First-principles data

Compound	Space group	Theory	Remark	Excess enthalpy over a mechanical mixture of Fmm2 Cs2SnBr3I3 and Fmm2 Rb2SnBr3I3 [meV/atom]
CsRbSnBr3I3	C2	PBE0	doubtful: it includes the strain energy of another functional's geometry	0.749